DFT results

r2SCAN+rVV10 run on SnP₂Se₆ in R3, no. 146 finished: exfoliation energy normalised by in-plane area = 16.8 meV/Å², energy per atom required to isolate a layer from the bulk = 65 meV per atom, ionisation energy of the monolayer = 5.95 eV
r2SCAN+rVV10 run on TaSe2 in P63mc finished: exfoliation energy normalised by in-plane area = 22.7 meV/Å², energy per atom required to isolate a layer from the bulk = 78 meV per atom, monolayer density of states at the Fermi level = 0.46 per eV per atom, work function W of the 2D sheet = 5.46 eV, net magnetic moment of the monolayer = 0.81 μB per formula unit
r2SCAN+rVV10 run on RhMnSe₂ in Pmm2, no. 25 finished: exfoliation energy normalised by in-plane area = 27.8 meV/Å², energy per atom required to isolate a layer from the bulk = 105 meV per atom, monolayer density of states at the Fermi level = 0.84 per eV per atom, vacuum level difference between the two sides of the monolayer = 0.23 eV, overall nucleus-to-nucleus thickness of the 2D sheet = 2.99 Å
r2SCAN+rVV10 run on CrV2Se6 in C2/m finished: exfoliation energy normalised by in-plane area = 21.4 meV/Å², energy per atom required to isolate a layer from the bulk = 70 meV per atom, exfoliation energy relative to a lower-energy bulk stacking = 21.7 meV/Å², monolayer density of states at the Fermi level = 0.30 per eV per atom, work function W of the 2D sheet = 5.69 eV
r2SCAN+rVV10 run on BiNb in Pmma, no. 51 finished: exfoliation energy normalised by in-plane area = 34.4 meV/Å², energy per atom required to isolate a layer from the bulk = 111 meV per atom, monolayer density of states at the Fermi level = 0.44 per eV per atom, work function W of the 2D sheet = 4.13 eV, overall nucleus-to-nucleus thickness of the 2D sheet = 5.43 Å
r2SCAN+rVV10 run on SnZrO₃ in R3̄, no. 148 finished: exfoliation energy normalised by in-plane area = 14.8 meV/Å², energy per atom required to isolate a layer from the bulk = 38 meV per atom, ionisation energy of the monolayer = 5.87 eV
r2SCAN+rVV10 run on SnGe₂F₈ in C2/m, no. 12 finished: exfoliation energy normalised by in-plane area = 14.4 meV/Å², energy per atom required to isolate a layer from the bulk = 43 meV per atom, ionisation energy of the monolayer = 7.36 eV, depth of the monolayer conduction band minimum below the vacuum level = 3.26 eV
r2SCAN+rVV10 run on BiSe₂ in C2/m, no. 12 finished: exfoliation energy normalised by in-plane area = 21.2 meV/Å², energy per atom required to isolate a layer from the bulk = 120 meV per atom, rigid-layer exfoliation energy = 25.4 meV/Å²
r2SCAN+rVV10 run on VIrSe₄ in Cm, no. 8 finished: exfoliation energy normalised by in-plane area = 22.6 meV/Å², energy per atom required to isolate a layer from the bulk = 76 meV per atom, vacuum level difference between the two sides of the monolayer = 0.02 eV
r2SCAN+rVV10 run on CuI₂O₆ in P2₁/m, no. 11 finished: exfoliation energy normalised by in-plane area = 38.1 meV/Å², energy per atom required to isolate a layer from the bulk = 66 meV per atom, ionisation energy of the monolayer = 5.84 eV
r2SCAN+rVV10 run on Al₂Si₄O₁₂ in P1̄, no. 2 finished: exfoliation energy normalised by in-plane area = 15.7 meV/Å², energy per atom required to isolate a layer from the bulk = 21 meV per atom, ionisation energy of the monolayer = 7.49 eV, depth of the monolayer conduction band minimum below the vacuum level = 3.60 eV
r2SCAN+rVV10 run on Zn₂P₂Se₆ in C2/m, no. 12 finished: exfoliation energy normalised by in-plane area = 16.7 meV/Å², energy per atom required to isolate a layer from the bulk = 57 meV per atom, exfoliation energy relative to a lower-energy bulk stacking = 17.1 meV/Å², ionisation energy of the monolayer = 5.79 eV
r2SCAN+rVV10 run on SiSeS in P21/c finished: exfoliation energy normalised by in-plane area = 13.1 meV/Å², energy per atom required to isolate a layer from the bulk = 52 meV per atom, ionisation energy of the monolayer = 6.48 eV, depth of the monolayer conduction band minimum below the vacuum level = 3.21 eV
r2SCAN+rVV10 run on MoSeS in R3m, no. 160 finished: exfoliation energy normalised by in-plane area = 23.8 meV/Å², energy per atom required to isolate a layer from the bulk = 72 meV per atom, exfoliation energy relative to a lower-energy bulk stacking = 24.1 meV/Å², vacuum level difference between the two sides of the monolayer = 0.74 eV
r2SCAN+rVV10 run on AlCuBa in P4/nmm, no. 129 finished: exfoliation energy normalised by in-plane area = 34.1 meV/Å², energy per atom required to isolate a layer from the bulk = 100 meV per atom, monolayer density of states at the Fermi level = 0.70 per eV per atom, work function W of the 2D sheet = 2.18 eV, overall nucleus-to-nucleus thickness of the 2D sheet = 5.68 Å
r2SCAN+rVV10 run on NiP₂S₆ in C2, no. 5 finished: exfoliation energy normalised by in-plane area = 17.7 meV/Å², energy per atom required to isolate a layer from the bulk = 56 meV per atom, ionisation energy of the monolayer = 6.34 eV, depth of the monolayer conduction band minimum below the vacuum level = 5.76 eV
r2SCAN+rVV10 run on Cd₂Br₃Cl in Pm, no. 6 finished: exfoliation energy normalised by in-plane area = 12.0 meV/Å², energy per atom required to isolate a layer from the bulk = 54 meV per atom, vacuum level difference between the two sides of the monolayer = 0.05 eV, overall nucleus-to-nucleus thickness of the 2D sheet = 3.18 Å, layer strain upon isolation from the bulk = -0.2 %
r2SCAN+rVV10 run on NdTe2Se in Cmcm (remark: 4f levels left out) finished: exfoliation energy normalised by in-plane area = 23.9 meV/Å², energy per atom required to isolate a layer from the bulk = 55 meV per atom, monolayer density of states at the Fermi level = 0.16 per eV per atom, work function W of the 2D sheet = 4.87 eV, overall nucleus-to-nucleus thickness of the 2D sheet = 8.96 Å
r2SCAN+U+rVV10 run on VBrCl in P3m1 finished: exfoliation energy normalised by in-plane area = 13.6 meV/Å², energy per atom required to isolate a layer from the bulk = 53 meV per atom, vacuum level difference between the two sides of the monolayer = 0.17 eV, overall nucleus-to-nucleus thickness of the 2D sheet = 2.90 Å
r2SCAN+U+rVV10 run on CoSeO₃·H₂O in P2₁/c, no. 14 finished: exfoliation energy normalised by in-plane area = 16.1 meV/Å², energy per atom required to isolate a layer from the bulk = 27 meV per atom, ionisation energy of the monolayer = 5.83 eV, depth of the monolayer conduction band minimum below the vacuum level = 2.27 eV
r2SCAN+rVV10 run on SnCa₈N₂ in Immm, no. 71 finished: exfoliation energy normalised by in-plane area = 79.8 meV/Å², energy per atom required to isolate a layer from the bulk = 376 meV per atom, monolayer density of states at the Fermi level = 0.83 per eV per atom, work function W of the 2D sheet = 3.11 eV, overall nucleus-to-nucleus thickness of the 2D sheet = 3.33 Å
r2SCAN+rVV10 run on SnS2 in R-3m finished: exfoliation energy normalised by in-plane area = 15.9 meV/Å², energy per atom required to isolate a layer from the bulk = 61 meV per atom, ionisation energy of the monolayer = 7.11 eV
r2SCAN+rVV10 run on MgPTe₃ in C2/m, no. 12 finished: exfoliation energy normalised by in-plane area = 15.4 meV/Å², energy per atom required to isolate a layer from the bulk = 65 meV per atom, exfoliation energy relative to a lower-energy bulk stacking = 16.2 meV/Å², ionisation energy of the monolayer = 5.54 eV
r2SCAN+rVV10 run on CrO₂F₂ in P2₁/c, no. 14 finished: exfoliation energy normalised by in-plane area = 16.5 meV/Å², energy per atom required to isolate a layer from the bulk = 35 meV per atom, ionisation energy of the monolayer = 9.26 eV, depth of the monolayer conduction band minimum below the vacuum level = 6.15 eV